First-principles data

| formula | symmetry | case | method | remark | result |
|---|---|---|---|---|---|
| trigonal Al₃In₅N₄P₄ | P3m1, no. 156 | ε_biax = +1% in the (0001) plane | PET-OMAD-S+D3(BJ) (machine-learned potential) | - | strain-induced change in total energy 1.696 meV per atom; average in-plane normal stress (+ tensile, − compressive) 1.504 GPa |
| KMoS2 | P-1 | -1% uniaxial strain along [100] | SevenNet-l3i5 (machine-learned potential) | doubtful | strain-induced change in total energy 0.505 meV per atom; σ (uniaxial, tension positive) -0.810 GPa |
| InGa3Al2P6 | Cm | +0.8% biaxial strain in the (100) plane | GFN1-xTB (tight binding) | - | strain-induced change in total energy 1.278 meV per atom; average in-plane normal stress (+ tensile, − compressive) 1.130 GPa |
| Sn4GeSeTe4 | R3m | -1.2% biaxial strain in the (0001) plane | PBEsol | - | strain-induced change in total energy 2.042 meV per atom; average in-plane normal stress (+ tensile, − compressive) -0.880 GPa |
| orthorhombic zirconium titanium chromium nitride (Zr₂Ti₂CrN₅) | Immm, no. 71 | +4.5% [100] uniaxial strain | PET-OMat-S (machine-learned potential) | - | strain-induced change in total energy 21.71 meV per atom; σ (uniaxial, tension positive) 14.52 GPa |
| triclinic Hf₂N₈Si₃Zr | P1, no. 1 | ε_biax = +2% in the (010) plane, all other strains zero | MACE-MPA-0+D3(BJ) (machine-learned potential) | - | strain-induced change in total energy 9.874 meV per atom; average in-plane normal stress (+ tensile, − compressive) 6.517 GPa |
| orthorhombic ordered InP₀.₈As₀.₂ | Imm2, no. 44 | +3% [010] uniaxial strain | SevenNet-l3i5 (machine-learned potential) | - | strain-induced change in total energy 6.097 meV per atom; σ (uniaxial, tension positive) 2.381 GPa |
| low cristobalite (silicon(IV) oxide) | - | -1.2% [100] uniaxial strain | BKS (force field) | - | strain-induced change in total energy 0.400 meV per atom; σ (uniaxial, tension positive) -0.865 GPa |
| monoclinic AsGaIn₃N₃ | Pm, no. 6 | -2.4% [100] uniaxial strain | PET-MAD-S 1.6 (machine-learned potential) | - | strain-induced change in total energy 5.242 meV per atom; σ (uniaxial, tension positive) -4.102 GPa |
| 2H-tungsten(IV) selenide | - | +0.8% [11̄00] uniaxial strain | PBE+D3(BJ) | - | strain-induced change in total energy 0.685 meV per atom; σ (uniaxial, tension positive) 1.516 GPa |
| cubic Laves phase Al₂Lu | Fd3̄m, no. 227 | ε_biax = +1.5% in the (001) plane | PET-MAD-S 1.6 (machine-learned potential) | - | strain-induced change in total energy 4.928 meV per atom; average in-plane normal stress (+ tensile, − compressive) 2.733 GPa |
| trigonal Ge₂Si | P3m1, no. 156 | +1.5% [112̄0] uniaxial strain | PET-MAD-S 1.6 (machine-learned potential) | - | strain-induced change in total energy 1.528 meV per atom; σ (uniaxial, tension positive) 1.564 GPa |
| monoclinic CO₂ (carbon dioxide) | C2, no. 5 | ε_biax = -1.5% in the (001) plane | PET-MAD-S 1.6+D3(BJ) (machine-learned potential) | - | strain-induced change in total energy 3.793 meV per atom; average in-plane normal stress (+ tensile, − compressive) -4.609 GPa |
| CdZn7Te8 | R3m | +2% biaxial strain in the (0001) plane | PET-OMAD-S (machine-learned potential) | - | strain-induced change in total energy 6.500 meV per atom; average in-plane normal stress (+ tensile, − compressive) 1.775 GPa |
| monoclinic GeO₄Ti | P2₁/c, no. 14 | -4.5% uniaxial deformation along [100], cell otherwise fixed | rev-vdW-DF2 | - | strain-induced change in total energy 22.62 meV per atom; σ (uniaxial, tension positive) -15.54 GPa |
| orthorhombic tungsten molybdenum oxide (W₂MoO₉) | Cmmm, no. 65 | ε_biax = -4.5% in the (010) plane, all other strains zero | PET-OMat-S (machine-learned potential) | - | strain-induced change in total energy 100.7 meV per atom; average in-plane normal stress (+ tensile, − compressive) -25.52 GPa |
| monoclinic magnesium cadmium zinc oxide (Mg₆CdZnO₈) | P2/m, no. 10 | ε_biax = +0.5% in the (010) plane | PET-MAD-S 1.6 (machine-learned potential) | - | strain-induced change in total energy 0.575 meV per atom; average in-plane normal stress (+ tensile, − compressive) 1.793 GPa |
| orthorhombic ordered GaP₀.₂₅As₀.₇₅ | Amm2, no. 38 | ε_biax = +3% in the (001) plane | GFN1-xTB (tight binding) | - | strain-induced change in total energy 10.75 meV per atom; average in-plane normal stress (+ tensile, − compressive) 2.361 GPa |
| trigonal Pt₂NiCuAl₅ intermetallic | P3m1, no. 156 | +1.5% uniaxial deformation along [0001], cell otherwise fixed | PET-MAD-S 1.6 (machine-learned potential) | - | strain-induced change in total energy 1.865 meV per atom; σ (uniaxial, tension positive) 2.434 GPa |
| In2BSb3 | Imm2 | +2.4% uniaxial strain along [001] | PET-MAD-S 1.6 (machine-learned potential) | - | strain-induced change in total energy 3.157 meV per atom; σ (uniaxial, tension positive) 1.474 GPa |
| tetragonal Y₂O₃ (yttrium sesquioxide) | P4̄2₁c, no. 114 | ε_biax = +1.6% in the (110) plane | PBEsol | - | strain-induced change in total energy 3.126 meV per atom; average in-plane normal stress (+ tensile, − compressive) 1.965 GPa |
| monoclinic InP₃O₉ (indium metaphosphate) | Cc, no. 9 | ε_biax = -1.5% in the (001) plane, all other strains zero | PET-OMAD-S+D3(BJ) (machine-learned potential) | - | strain-induced change in total energy 2.636 meV per atom; average in-plane normal stress (+ tensile, − compressive) -2.218 GPa |
| Hg3Zn3S5Se | P3m1 | +2% biaxial strain in the (0001) plane | PBEsol | - | strain-induced change in total energy 5.392 meV per atom; average in-plane normal stress (+ tensile, − compressive) 1.913 GPa |
| monoclinic As₅Ga₈In₂Sb₅ | Cm, no. 8 | ε_biax = -1% in the (001) plane | PBEsol | doubtful | strain-induced change in total energy 1.771 meV per atom |